First-principles data

| Formula | Symmetry | System | Functional | Result |
|---|---|---|---|---|
| GaS | R-3m | Co substituting for S, 1 in 14 | vdW-DF2 | calculated electronic gap between occupied and empty levels 0.000 eV |
| Ta5Pt | Cmmm | - | r²SCAN | atomic volume 17.4 A^3/atom |
| SrMo2Si2C | P4/mmm | O substituting for C, 1 in 4 | GGA-PBEsol | electronic density of states near the Fermi level (within about 0.4 eV) 0.522 states/eV per atom |
| Ca2LaRuO6 | R-3 | - | MGGAC | maximum atom-resolved spin moment 2.257 μ_B; median photon energy of the optical transitions 6.547 eV |